First-principles data

| compound | system | functional | remark | result |
|---|---|---|---|---|
| amorphous Al42.86O42.86N14.29 | aluminum interstitial, mean value across sites, Fermi level pinned to the valence band edge, Al reservoir: fcc metal | DFT-r2SCAN | the same calculation in HSE06 failed its lab check in oxides; a learned potential made the glass | formation energy in charge state +3 -5.35 eV; formation energy in charge state +2 -2.95 eV; formation energy in charge state +1 -0.66 eV |
| amorphous Al40O60 | arsenic atom occupying an aluminum site, site-averaged, E_F at the VBM, relative to black As and fcc Al | DFT-r2SCAN | the same calculation in HSE06 failed its lab check; a learned potential made the glass | formation energy in charge state +2 3.80 eV; formation energy in charge state +1 5.32 eV; formation energy in charge state 0 6.31 eV; formation energy in charge state -1 10.00 eV |
| amorphous Zr16.67Si16.67O66.67 | oxygen interstitial, site average at E_F = E_v, μ from the O2 molecule | DFT-r2SCAN | the same calculation in HSE06 failed its lab check; a learned potential made the glass | formation energy in charge state +1 0.30 eV; formation energy in charge state 0 0.80 eV; formation energy in charge state -1 2.48 eV; formation energy in charge state -2 3.28 eV |
| amorphous Ta28.57O71.43 | sodium interstitial defect, average over sites, Fermi level at the valence band maximum, chemical potential of Na set to bcc metal | DFT-r2SCAN | the same calculation in HSE06 failed its lab check; a learned potential made the glass | formation energy in charge state +1 -4.77 eV; formation energy in charge state 0 -1.06 eV |